Calculated properties

Calculations on the etch step (*Si)2(*SiH)Si(OCH3) + H2O(g) → (*Si)2Si(OCH3)(OH) + *SiH2 (H2O breaking the Si-Si dimer bond) on Si(100)(2×1) with two H atoms per dimer (one on each Si) (simulation cell of 1.18 nm²) with rev-vdW-DF2//r²SCAN+rVV10 (remark: not checked against measurements) yield a ΔE_ads prior to reaction (< 0 when bound) of -0.33 eV and a product energy relative to the separated reactants of -0.92 eV.
Calculations on the ligand transfer F* + BBr3 → Br* + BFBr2, which hands Br to a top Si atom (originally bonded to 3 O and 1 F) on α-cristobalite SiO2(101) at a surface fluorine density of 4.9 nm⁻² (surface area of 1.63 nm² per cell) with ωB97M-V//r²SCAN+rVV10 with a CCSD(T) cluster correction (remark: not checked against measurements) yield a ΔE_ads before reaction (negative if bound) of -0.39 eV, a net reaction energy including product desorption, relative to the separated reactants of -0.03 eV, a reaction energy from the separated reactants to the adsorbed products, before desorption of -0.39 eV and an E_des(product) of 0.36 eV.